First-principles data

[MS-PBEl] S₂Sc₃Se₂ (C2/m), +3% biaxial strain in the (001) plane, other dimensions held: electronic DOS in a window of about ±0.2 eV centered on the Fermi energy = 0.318 states/eV per atom
[HSE12s] Zr3Ir2NiZnAl2 (Amm2), on the lattice of Ti3Ir2NiZnAl2: electronic DOS in a window of about ±0.2 eV centered on the Fermi energy = 0.373 states/eV per atom
[WC] IrCu2Al (F-43m): electronic DOS in a window of about ±0.2 eV centered on the Fermi energy = 0.348 states/eV per atom, mean magnitude of the group velocity on the Fermi surface = 7.330 10⁵ m/s
[r2SCAN] FeInRh₂ (Fm3̄m): electronic DOS in a window of about ±0.2 eV centered on the Fermi energy = 0.912 states/eV per atom, mean magnitude of the group velocity on the Fermi surface = 2.081 10⁵ m/s, spin polarisation of the electronic states near the Fermi level = -62.21 %, largest local spin magnetic moment μ_spin = 3.499 μ_B
[r2SCAN+rVV10] LiO₃Ru (Pmmm), on the lattice of RuAgO3: electronic DOS in a window of about ±0.2 eV centered on the Fermi energy = 0.690 states/eV per atom
[HISS] NbRh (P4/mmm), +2.4% shear strain between [100] and [001]: electronic DOS in a window of about ±0.2 eV centered on the Fermi energy = 0.662 states/eV per atom, mean magnitude of the group velocity on the Fermi surface = 7.367 10⁵ m/s, energy relative to the unstrained structure = 3.294 meV/atom, τ_shear = 2.803 GPa
[MVS] Ge₂HfNbSc₂ (P4̄m2), on the lattice of Sc2TiNbGe2: electronic DOS in a window of about ±0.2 eV centered on the Fermi energy = 0.681 states/eV per atom
[LDA] Cu3Au-type Cu₃Pt: electronic DOS in a window of about ±0.2 eV centered on the Fermi energy = 0.488 states/eV per atom, mean magnitude of the group velocity on the Fermi surface = 4.977 10⁵ m/s
[r2SCAN] AgAsCa (I4/mmm), on the lattice of CaLiAs: electronic DOS in a window of about ±0.2 eV centered on the Fermi energy = 0.399 states/eV per atom
[MS1] B2Al2N3As (Cmm2): electronic DOS in a window of about ±0.2 eV centered on the Fermi energy = 0.085 states/eV per atom
[AM05] Ta8Al (I4/mmm): electronic DOS in a window of about ±0.2 eV centered on the Fermi energy = 1.046 states/eV per atom
[r2SCAN+rVV10] Pt4Si3Ge (Pm), -2% uniaxial strain along [001]: electronic DOS in a window of about ±0.2 eV centered on the Fermi energy = 0.218 states/eV per atom, energy relative to the unstrained structure = 3.718 meV/atom, σ_uniaxial (tensile > 0) = -3.916 GPa
[N12-SX] Ba₂BiO₆Sn (Fm3̄m): electronic DOS in a window of about ±0.2 eV centered on the Fermi energy = 0.098 states/eV per atom
[r2SCAN] Zr4C3O (Cmmm): electronic DOS in a window of about ±0.2 eV centered on the Fermi energy = 0.234 states/eV per atom
[PBEsol] CuPd₂Sn (I4/mmm), -3% biaxial strain in the (010) plane: electronic DOS in a window of about ±0.2 eV centered on the Fermi energy = 0.347 states/eV per atom, mean magnitude of the group velocity on the Fermi surface = 8.800 10⁵ m/s, ⟨σ∥⟩ (tension positive) = -4.054 GPa
[HSE06] FeSb2 (I4/mcm): electronic DOS in a window of about ±0.2 eV centered on the Fermi energy = 0.336 states/eV per atom, spin polarisation of the electronic states near the Fermi level = 24.22 %, largest local spin magnetic moment μ_spin = 3.202 μ_B